monoclinic HfO2 [P21/c], Sr_Hf–La_Hf complex / hybrid DFT (HSE06) (remark: the host may rearrange around La_Hf–Sr_Hf(0)) / total magnetization for charge state q = 0: 1 Bohr magnetons
monoclinic ZrO2 [P21/c], Ta_Zr–C_O complex / hybrid DFT (HSE06) / total magnetization for charge state q = +5: 0 Bohr magnetons / total magnetization for charge state q = -1: 0 Bohr magnetons
wurtzite GaN, H_i–V_N complex / hybrid DFT (HSE06) / total magnetization for charge state q = 0: 0 Bohr magnetons
diamond cubic Si [Fd-3m], Ni_i–Bi_Si complex / hybrid DFT (HSE06) / total magnetization for charge state q = +1: 0 Bohr magnetons / total magnetization for charge state q = 0: 1 Bohr magnetons